GaCr2AuO4 (space group C2/m), -1% biaxial strain in the (001) plane by GGA-PBEsol (remark: not the ground state) → unit-cell parameter a 12.50 Å, lattice constant b 2.898 Å, lattice parameter c 5.061 Å, crystal density 7.936 g/cm3, average nearest-neighbor distance ⟨dNN⟩ 1.988 Å, smallest first-neighbour distance of oxygen 1.945 Å
NiAs-type PtSb (space group P63/mmc), +2% biaxial strain in the (0001) plane by r²SCAN → unit-cell parameter a 4.259 Å, lattice parameter c 5.446 Å, crystal density 12.30 g/cm3, average nearest-neighbor distance ⟨dNN⟩ 2.767 Å, smallest first-neighbour distance of antimony 2.811 Å, d_max from Sb to its first coordination shell 2.811 Å [experiment: unstrained PtSb (NiAs type, P63/mmc): a = 4.13 Å (X-ray diffraction)]
Ni2CoRuSi8 (space group Cm) by GGA-PBEsol → unit-cell parameter a 12.76 Å, lattice constant b 3.795 Å, lattice parameter c 6.656 Å, crystal density 5.248 g/cm3, average nearest-neighbor distance ⟨dNN⟩ 2.314 Å, conventional unit-cell parameter β 99.71 °
Ta2Eu4O9 (space group P-3m1) by PBE+U → unit-cell parameter a 5.823 Å, lattice parameter c 8.014 Å
Zn3Cd2S4Se (space group R3m), -2.4% biaxial strain in the (0001) plane by GGA-PBEsol → unit-cell parameter a 3.838 Å, lattice parameter c 50.02 Å, crystal density 4.905 g/cm3, average nearest-neighbor distance ⟨dNN⟩ 2.373 Å, smallest first-neighbour distance of sulfur 2.305 Å, d_max from S to its first coordination shell 2.489 Å
TiHfN2 (space group Pmmn), at 3 GPa by GGA-PBE → unit-cell parameter a 3.051 Å, lattice constant b 5.283 Å, lattice parameter c 5.247 Å, crystal density 9.989 g/cm3, average nearest-neighbor distance ⟨dNN⟩ 2.176 Å, smallest first-neighbour distance of hafnium 2.220 Å
cubic SrTiO3 (space group Pm-3m), at 6 GPa by GGA-PBEsol → unit-cell parameter a 3.857 Å, crystal density 5.311 g/cm3, average nearest-neighbor distance ⟨dNN⟩ 2.088 Å, smallest first-neighbour distance of strontium 2.727 Å, d_max from Sr to its first coordination shell 2.727 Å, volume strain εV -2.983 % [experiment: SrTiO3 (cubic perovskite, Pm-3m) at ambient pressure: a = 3.905 Å (bulk); SrTiO3 (tausonite, cubic perovskite, Pm-3m) at ambient pressure: density = 5.12 g/cm³]
NbCrO4 (space group I-4m2), +1% biaxial strain in the (001) plane by r²SCAN → unit-cell parameter a 3.938 Å, lattice parameter c 9.372 Å, crystal density 4.773 g/cm3, average nearest-neighbor distance ⟨dNN⟩ 1.982 Å, smallest first-neighbour distance of chromium 1.999 Å, d_max from Cr to its first coordination shell 2.005 Å